Within v2-sregTM, a free-standing 2D crystal of trigonal Pb$_2$Bi$_2$S$_5$ (P$\bar{3}$m1, no. 164) (2L) is found to have an ionization potential of 6.2 eV.
Within r2SCAN+D3(BJ), the (001) orthorhombic HfSn$_2$SiO$_8$ surface (Immm, no. 71) (film thickness 10.0 Å) is found to have an ionization potential of 7.0 eV.
the (100) orthorhombic CaTiN$_2$ surface (Pmmn, no. 59) (film thickness 5.4 Å) was studied in optB88-vdW, where its ionization potential equals 3.9 eV.
Within HSE06 hybrid DFT, the (001) monoclinic BaAs$_2$P surface (C2/m, no. 12) (film thickness 9.0 Å) is found to have an ionization potential of 2.5 eV.
Within r2SCAN+rVV10, the (100) surface of CuHg2BS4 (I-4) (10.9 Å film) is found to have an ionization potential of 5.8 eV.
A neutral S vacancy defect in a sheet of HfSn$_2$S$_2$Se$_4$ (supercell of 27 atoms) was studied in SCAN+rVV10 (remark: doubtful), where its ionization potential equals 6.0 eV.
Within r2SCAN meta-GGA, the (110) cubic ThIrBi surface (F$\bar{4}$3m, no. 216) (film thickness 9.6 Å) is found to have an ionization potential of 3.5 eV.
the (11$\bar{2}$0) rhombohedral MgY$_2$GeO$_6$ surface (R$\bar{3}$, no. 148) (film thickness 5.4 Å) was studied in HSE06 hybrid DFT, where its ionization potential equals 7.2 eV.